| formula | symmetry | system | method | result |
|---|---|---|---|---|
| LaY₂Ni₄Zn₂ | C2/m, monoclinic | titanium substituting for yttrium, 1 in every 8 substituted | DFT-HSE06 | energy of substitution 1.16 eV |
| InAlGa6Sb8 | Fmm2 | far pair | DFT-r2SCAN | pair association energy (negative favors association) -0.001 eV |